Computed values

## the aqueous cleavage of the Nb-O bond of NbO(OH)2-ONbO(OH)2 (a cluster model of Nb2O5) by HF2⁻, 3 further explicit waters, etchant at 1 mol/L, a path on which the metal first binds the new group
ωB97M-V/SMD//B3LYP-D4 results
remark: this method missed its lab check; no saddle was found, so a constrained structure stands in for it; includes the metal's uptake of water; the metal may hold too few waters; forms with a further bridge, which can be much lower, were left out
electronic energy change from the separated reactants to transition state 3 (Nb-O bond dissociation): -134.3 kJ/mol

## reaction in water in which H$_{2}$O$_{2}$, acting with the H$_{3}$O⁺ cation, oxidizes the In–As bond of In(OH)$_{2}$(H$_{2}$O)-AsH$_{2}$ (a molecular model of InAs), 3 additional explicit water molecules, 1 M preassociated etchant, stepwise oxidation
ωB97M-V/SMD//B3LYP-D4 results
remark: this method missed its lab check; the vibrations don't confirm a saddle; includes the metal's uptake of water; the metal may hold too few waters
electronic energy change from the separated reactants to transition state 3 (In-As bond dissociation): -375.4 kJ/mol